Calculated properties

r2SCAN-D4/SMD//B3LYP-D4 with no outer waters and a literature proton hydration energy run on dissociation of aqueous [Bi(C2H5NO2)(OH)(H2O)3]²⁺ into [Bi(C2H4NO2)(OH)(H2O)3]⁺ and H⁺, ligand, in any protonation state: glycinate (remark: the same calculation in ωB97M-V/SMD missed its lab check; the method's mean absolute error on like measurements is 4.0 log units) finished: pKa (25 °C) = 1.4
r2SCAN-D4/SMD//B3LYP-D4 with no outer waters and a literature proton hydration energy run on the aqueous equilibrium [WOCl(OH)2(H2O)2] ⇌ [WOCl(OH)3(H2O)]⁻ + H⁺ (remark: the same calculation in ωB97M-V/SMD missed its lab check; the method's mean absolute error on like measurements is 4.0 log units) finished: pKa (25 °C) = 2.5
LC-ωPBE-D3(BJ)/SMD//B3LYP-D4 with no outer waters and a literature proton hydration energy run on reaction [GeF(H2O)2]⁺ + H2O = [GeF(OH)(H2O)2] + H⁺ in water (remark: the same calculation in ωB97M-V/SMD missed its lab check; the method's mean absolute error on like measurements is 4.1 log units) finished: pKa (25 °C) = -0.5
ωB97M-V/SMD//B3LYP-D4 with 12 explicit outer waters plus a DLPNO-CCSD(T) correction found without them run on dissociation step [ScF2(H2O)4]⁺ = [ScF2(OH)(H2O)3] + H⁺ (aqueous) (remark: the same calculation in ωB97M-V/SMD missed its lab check; the method's mean absolute error on like measurements is 1.9 log units) finished: pKa (25 °C) = 11.7
ωB97M-V/C-PCM//B3LYP-D4 with no outer waters and a literature proton hydration energy run on the aqueous equilibrium [Sc(C6H4O2)(H2O)4]⁺ ⇌ [Sc(C6H4O2)(OH)(H2O)3] + H⁺, ligand, in any protonation state: catecholate (remark: the same calculation in ωB97M-V/SMD missed its lab check) finished: pKa (25 °C) = 2.6
PBE0-D3(BJ)/SMD//B3LYP-D4 with no outer waters and a literature proton hydration energy run on [La(C2O4)(H2O)7]⁺ = [La(C2O4)(OH)(H2O)5] + H2O + H⁺ (aqueous), ligand, in any protonation state: oxalate (remark: the same calculation in ωB97M-V/SMD missed its lab check; the method's mean absolute error on like measurements is 4.1 log units) finished: pKa (25 °C) = 14.1
PBE0-D3(BJ)/SMD//B3LYP-D4 with 12 explicit outer waters run on [La(C6H4O2)(H2O)6]⁺ = [La(C6H4O2)(OH)(H2O)4] + H2O + H⁺ (aqueous), ligand, in any protonation state: catecholate (remark: the same calculation in ωB97M-V/SMD missed its lab check; the method's mean absolute error on like measurements is 2.2 log units) finished: pKa (25 °C) = 9.6
r2SCAN-D4/SMD//B3LYP-D4 with 12 explicit outer waters run on dissociation of aqueous [Sn(C6H5N3)(H2O)3]²⁺ into [Sn(C6H5N3)(OH)(H2O)2]⁺ and H⁺, ligand, in any protonation state: benzotriazole (remark: the same calculation in ωB97M-V/SMD missed its lab check; the method's mean absolute error on like measurements is 2.6 log units) finished: pKa (25 °C) = 2.4
r2SCAN-D4/SMD//B3LYP-D4 with 12 explicit outer waters run on dissociation of [Cd(C4H4O6)(H2O)5] into [Cd(C4H4O6)(OH)(H2O)2]⁻, H⁺ and 2 H2O in water, ligand, in any protonation state: L-tartrate (remark: the same calculation in ωB97M-V/SMD missed its lab check; the method's mean absolute error on like measurements is 2.6 log units) finished: pKa (25 °C) = 6.4
PBE0-D3(BJ)/SMD//B3LYP-D4 with 12 explicit outer waters run on dissociation of aqueous [Ce(NO3)(H2O)7]²⁺ into [Ce(NO3)(OH)(H2O)6]⁺ and H⁺, ligand, in any protonation state: nitrate (remark: the same calculation in ωB97M-V/SMD missed its lab check; the method's mean absolute error on like measurements is 2.2 log units) finished: pKa (25 °C) = 8.2
ωB97M-V/SMD//B3LYP-D4 with no outer waters and a literature proton hydration energy run on dissociation step [Pb(C6H5O2)(H2O)2]⁺ = [Pb(C6H4O2)(H2O)2] + H⁺ (aqueous), ligand, in any protonation state: catecholate (remark: this method missed its lab check; the method's mean absolute error on like measurements is 4.1 log units) finished: pKa (25 °C) = 3.0, ΔG°_rxn(25 °C) = 17.2 kJ mol⁻¹
DLPNO-CCSD(T)/CBS//B3LYP-D4 plus ωB97M-V/SMD solvation with no outer waters and a literature proton hydration energy run on dissociation equilibrium [Hf(C2O4)(H2O)6]²⁺ ⇄ H⁺ + [Hf(C2O4)(OH)(H2O)4]⁺ + H2O in aqueous medium, ligand, in any protonation state: oxalate (remark: the same calculation in ωB97M-V/SMD missed its lab check; the method's mean absolute error on like measurements is 4.4 log units) finished: pKa (25 °C) = -4.5
PBE0-D3(BJ)/SMD//B3LYP-D4 with no outer waters and a literature proton hydration energy run on ionization of [La(C6H5O7)(H2O)6] in water to its conjugate base [La(C6H5O7)(OH)(H2O)5]⁻ and H⁺, ligand, in any protonation state: citrate (remark: the same calculation in ωB97M-V/SMD missed its lab check; the method's mean absolute error on like measurements is 4.1 log units) finished: pKa (25 °C) = 13.9
ωB97M-V/SMD//B3LYP-D4 with no outer waters and a literature proton hydration energy run on ionization of [ScF3(H2O)3] in water to its conjugate base [ScF3(OH)(H2O)2]⁻ and H⁺ (remark: this method missed its lab check; the method's mean absolute error on like measurements is 4.1 log units) finished: pKa (25 °C) = 8.7, ΔG°_rxn(25 °C) = 49.9 kJ mol⁻¹
ωB97M-V/SMD//B3LYP-D4 with no outer waters and a literature proton hydration energy run on dissociation of [Fe(C2H5O7P2)(H2O)4]⁻ into [Fe(C2H4O7P2)(H2O)4]²⁻ and H⁺ in water, ligand, in any protonation state: 1-hydroxyethane-1,1-diphosphonate (remark: this method missed its lab check; the method's mean absolute error on like measurements is 4.1 log units) finished: pKa (25 °C) = 9.0, ΔG°_rxn(25 °C) = 51.2 kJ mol⁻¹
r2SCAN-D4/SMD//B3LYP-D4 with 12 explicit outer waters run on [Ru(C2H7NO)2(H2O)2]³⁺(aq) ⇌ [Ru(C2H6NO)(C2H7NO)(H2O)2]²⁺(aq) + H⁺(aq), ligand, in any protonation state: ethanolamine (remark: the same calculation in ωB97M-V/SMD missed its lab check; the method's mean absolute error on like measurements is 2.6 log units; a structure keeps a stray imaginary mode) finished: pKa (25 °C) = -1.4